Simulation summary

formula	symmetry	method	result
hexagonal W2P3	#187	DFT-LDA	density of states N(E) averaged over approximately E_F ± 0.2 eV 0.244 states/eV per atom
tetragonal Al4RuCuCo6	#107	DFT (PBEsol)	density of states N(E) averaged over approximately E_F ± 0.4 eV 0.967 states/eV per atom; electron spin polarization in an energy window around E_F -41.24 %; Voigt–Reuss–Hill shear modulus 81.94 GPa; E_VRH 214.7 GPa; maximum zone-centre vibrational frequency of the computational cell 400.1 cm⁻¹; maximum spin magnetic moment on a single atom 1.339 μB